First-principles data

zinc-blende GaAs (F-43m), vacancy of As next to a vacancy of Ga, charge -1, spin 1/2, about Cs symmetry, nucleus: As with 4 Ga at 2.44 to 2.49 Å, 2.47 Å from the atom with the most spin, mean of 2 alike by HSE06 (remark: this charge is never the stable one; the isotropic part lacks core polarization; in a test radical the isotropic part was over 25% off the all-electron value) → principal HFCC A(⁷⁵As), smallest in magnitude 28.0 MHz, intermediate-magnitude principal value of the ⁷⁵As hyperfine tensor 31.7 MHz, largest-magnitude principal value of the ⁷⁵As hyperfine tensor 68.8 MHz